Simulation summary

Formula, Space group, System, Method, Remark, γ_surf [J/m^2]
(BF₃)(PF₃), #19, (001)-oriented surface, r2SCAN+rVV10, perhaps lowered by a distortion, 0.09